Simulation summary

At the DFT (r2SCAN) level, MnTiN$_{2}$ [P6$_{3}$mc] shows a bulk elastic modulus of 194 GPa. According to DFT (r2SCAN), Ca2CoRh4B4 [Fmmm] has a bulk elastic modulus of 168 GPa. At the DFT (r2SCAN) level, Li5CaF7 [Cmcm] shows a bulk elastic modulus of 71 GPa. At the DFT (r2SCAN) level, spinel Y$_{2}$MgS$_{4}$ [Fd$\bar{3}$m] shows a bulk elastic modulus of 67 GPa. At the r2SCAN+rVV10 level, ordered CdTe$_{0.5}$Se$_{0.5}$ [Pna2$_{1}$] shows a bulk elastic modulus of 48 GPa. At the r2SCAN+U level, MgTi$_{3}$V$_{9}$O$_{16}$ [R$\bar{3}$m] shows a bulk elastic modulus of 162 GPa. According to DFT (r2SCAN), Zr$_{2}$Cr$_{3}$Bi [P2$_{1}$/m] has a bulk elastic modulus of 89 GPa. According to DFT (r2SCAN), Ca$_{2}$CuSn$_{2}$As [R3m] has a bulk elastic modulus of 53 GPa.